First-principles data

Crystal  System  Functional  Remark  Result
gaseous Mo(CO)(PMe3)  name: carbonyl(trimethylphosphine)molybdenum  ωB97M-V//ωB97X-D3(BJ)  -  Mo 4d contribution to the orbital from which the electron is removed in vertical ionisation 68 %; O 2p contribution to the orbital from which the electron is removed in vertical ionisation 17 %; C 2p contribution to the orbital from which the electron is removed in vertical ionisation 13 %; root-mean-square (RMS) radius of the orbital from which the electron is removed in vertical ionization 1.6 Å
gaseous MoCpBr  name: bromo(cyclopentadienyl)molybdenum  ωB97M-V//ωB97X-D3(BJ)  -  Mo 4d contribution to the orbital from which the electron is removed in vertical ionisation 84 %; C 2p contribution to the orbital from which the electron is removed in vertical ionisation 15 %; root-mean-square (RMS) radius of the orbital from which the electron is removed in vertical ionization 1.4 Å
gaseous MoHF3  name: trifluorohydridomolybdenum  ωB97M-V//ωB97X-D3(BJ)  -  Mo 4d contribution to the orbital from which the electron is removed in vertical ionisation 77 %; F 2p contribution to the orbital from which the electron is removed in vertical ionisation 19 %; fraction of the vertically ionized orbital outside the occupied free-atom shells 4 %; root-mean-square (RMS) radius of the orbital from which the electron is removed in vertical ionization 1.2 Å
gaseous MoOClBr  name: bromochlorooxomolybdenum  ωB97M-V//ωB97X-D3(BJ)  -  Mo 4d contribution to the orbital from which the electron is removed in vertical ionisation 62 %; Br 4p contribution to the orbital from which the electron is removed in vertical ionisation 21 %; Cl 3p contribution to the orbital from which the electron is removed in vertical ionisation 15 %; root-mean-square (RMS) radius of the orbital from which the electron is removed in vertical ionization 1.7 Å
gaseous MoCl4(PMe3)  name: tetrachloro(trimethylphosphine)molybdenum  ωB97M-V//ωB97X-D3(BJ)  -  Mo 4d contribution to the orbital from which the electron is removed in vertical ionisation 64 %; Cl 3p contribution to the orbital from which the electron is removed in vertical ionisation 33 %; root-mean-square (RMS) radius of the orbital from which the electron is removed in vertical ionization 1.7 Å
gaseous MoOCl(NEtMe)  name: chloro(ethylmethylamido)oxomolybdenum  ωB97M-V//ωB97X-D3(BJ)  a ground state's spin is unsure; spin-contaminated  Mo 4d contribution to the orbital from which the electron is removed in vertical ionisation 49 %; N 2p contribution to the orbital from which the electron is removed in vertical ionisation 24 %; Cl 3p contribution to the orbital from which the electron is removed in vertical ionisation 8 %; O 2p contribution to the orbital from which the electron is removed in vertical ionisation 7 %; H 1s contribution to the orbital from which the electron is removed in vertical ionisation 6 %; root-mean-square (RMS) radius of the orbital from which the electron is removed in vertical ionization 1.8 Å
gaseous MoCl(PMe3)  name: chloro(trimethylphosphine)molybdenum  ωB97M-V//ωB97X-D3(BJ)  -  Mo 4d contribution to the orbital from which the electron is removed in vertical ionisation 52 %; Mo 5s contribution to the orbital from which the electron is removed in vertical ionisation 40 %; root-mean-square (RMS) radius of the orbital from which the electron is removed in vertical ionization 1.6 Å
gaseous Mo(NtBu)2  name: bis(tert-butylimido)molybdenum  ωB97M-V//ωB97X-D3(BJ)  a ground state's spin is unsure  Mo 4d contribution to the orbital from which the electron is removed in vertical ionisation 50 %; N 2p contribution to the orbital from which the electron is removed in vertical ionisation 38 %; fraction of the vertically ionized orbital outside the occupied free-atom shells 8 %; root-mean-square (RMS) radius of the orbital from which the electron is removed in vertical ionization 1.8 Å